formula; case; functional; remark; longest Ti-N bond length in the adsorbate [Å]; longest C-N bond length in the adsorbate [Å]; longest Ti-Cl bond length in the adsorbate [Å]
Ti(N(CH3)2)2Cl2 adsorbed on Si-terminated C54-TiSi2(111) precovered with 7.3 CH3 per nm²; slab area 1.36 × 10⁻¹⁴ cm² per cell; rev-vdW-DF2; "the surface itself rearranges; the layer rearranges into a lower form than its reference; an adsorbed state may be short-lived; the layer has a lower arrangement that the search missed; may include a further rebuilding of the surface"; 1.88; 1.46; 2.26